First-principles data

DFT-PBEsol gives tetragonal O₇Ru₂Sr₃ a density of states within about 0.4 eV of the Fermi level of 0.473 states/eV per atom, a spin polarisation near the Fermi level of -14.57 % and a largest spin moment on one atom of 1.164 μB. DFT-PBEsol gives Ge₄S₅Te₃ in Cm, monoclinic (at the lattice parameters of Sn₄S₅Te₃) a density of states within about 0.4 eV of the Fermi level of 0.323 states/eV per atom. DFT (LDA) gives Ag₄Y₃ in R3̄, rhombohedral a density of states within about 0.4 eV of the Fermi level of 0.748 states/eV per atom. DFT-PBE predicts that cubic perovskite CoO₃Sr in Pm3̄m, cubic (collinear AFM, moments changing sign from one (110) plane to the next) has a density of states within about 0.4 eV of the Fermi level of 0.848 states/eV per atom, a largest spin moment on one atom of 1.837 μB and an energy relative to the ferromagnetic start of 201.0 meV per Co atom. Experimentally, CoO3Sr (cubic perovskite, Pm-3m) has an ordered moment of 2.5 μB (single crystal, for Co, high-pressure synthesis). DFT (LDA) gives C₃GeSi₃Sn in Pm, monoclinic (uniaxial [001] strain of -0.75%) a density of states within about 0.4 eV of the Fermi level of 0.085 states/eV per atom, an energy relative to the unstrained cell of 0.669 meV/atom and a uniaxial stress, positive in tension of -2.228 GPa. DFT (r2SCAN) predicts that N₆NbTa₅ in Cm, monoclinic ((010) biaxial strain, ε = +0.5%) has a density of states within about 0.4 eV of the Fermi level of 0.102 states/eV per atom, an energy relative to the unstrained cell of 1.105 meV/atom and a mean in-plane stress, positive in tension of 3.433 GPa. DFT (LDA) predicts that BiGeIn₃Te₇ in P3m1, trigonal has a density of states within about 0.4 eV of the Fermi level of 0.315 states/eV per atom. DFT-PBEsol gives Au₃Ba₂LaO₇ in Pmmm, orthorhombic (at the lattice parameters of Ba₂LaCu₃O₇) a density of states within about 0.4 eV of the Fermi level of 0.100 states/eV per atom. DFT (r2SCAN) gives MoTe2 in P21/m a density of states within about 0.4 eV of the Fermi level of 0.302 states/eV per atom. DFT (r2SCAN) predicts that Re4STe7 in Cm has a density of states within about 0.4 eV of the Fermi level of 0.308 states/eV per atom. PBE+D3(BJ) predicts that AuBa₂Cl₈In in P4mm, tetragonal (2 GPa) (remark: doubtful) has a density of states within about 0.4 eV of the Fermi level of 0.188 states/eV per atom. DFT-PBE gives Be12Ti in I4/mmm a density of states within about 0.4 eV of the Fermi level of 0.218 states/eV per atom. DFT (LDA) gives FeNi₆Pt in Cmmm, orthorhombic a density of states within about 0.4 eV of the Fermi level of 1.288 states/eV per atom, a spin polarisation near the Fermi level of -41.55 % and a largest spin moment on one atom of 2.710 μB. DFT-PBE gives CoZnO2 in P3m1 (P3m1 order with 33% unlike pairs) (remark: doubtful) a density of states within about 0.4 eV of the Fermi level of 0.433 states/eV per atom and a spin polarisation near the Fermi level of -75.53 %. GFN1-xTB (tight binding) gives C₂GeSi₃ in P3m1, trigonal a density of states within about 0.4 eV of the Fermi level of 0.280 states/eV per atom. DFT-PBEsol predicts that Fe₂InO₄ in R3̄m, rhombohedral (ferromagnetic order) (remark: doubtful) has a density of states within about 0.4 eV of the Fermi level of 0.519 states/eV per atom and a spin polarisation near the Fermi level of -59.97 %. DFT (r2SCAN) gives cubic BiO₂ a density of states within about 0.4 eV of the Fermi level of 0.561 states/eV per atom. DFT-PBE predicts that Ag₁₁CuSn₄ in Fmm2, orthorhombic (+3% (010) biaxial strain, out-of-plane dimension fixed) has a density of states within about 0.4 eV of the Fermi level of 0.277 states/eV per atom, an energy relative to the unstrained cell of 16.95 meV/atom and a mean in-plane stress, positive in tension of 4.376 GPa. LAK predicts that HgMg₅ in P2/m, monoclinic (at the lattice parameters of Mg₅Zn) has a density of states within about 0.4 eV of the Fermi level of 0.288 states/eV per atom. DFT (LDA) predicts that Pd2Au2In3Sn in Amm2 has a density of states within about 0.4 eV of the Fermi level of 0.340 states/eV per atom. DFT-PBE gives Cu4InAu3Sn4 in P4mm (+1.6% biaxial strain in the (001) plane) a density of states within about 0.4 eV of the Fermi level of 0.337 states/eV per atom and a mean in-plane stress, positive in tension of 1.588 GPa. DFT-PBEsol predicts that Ge₇Ni₈Si in Pm, monoclinic (+2.4% (001) biaxial strain, out-of-plane dimension fixed) (remark: doubtful: the average over energy may be far from the value at the Fermi level itself, and can even change the other way) has a density of states within about 0.4 eV of the Fermi level of 0.313 states/eV per atom. DFT-PBE gives Al₈Cu₃Ir in C222, orthorhombic (+3% (010) biaxial strain, out-of-plane dimension fixed) a density of states within about 0.4 eV of the Fermi level of 0.402 states/eV per atom and a mean in-plane stress, positive in tension of 6.535 GPa. DFT-PBEsol gives Co₇Si₆Ti₄ in Im3̄m, cubic (at the lattice parameters of Ti₄Co₇Ge₆) a density of states within about 0.4 eV of the Fermi level of 0.504 states/eV per atom.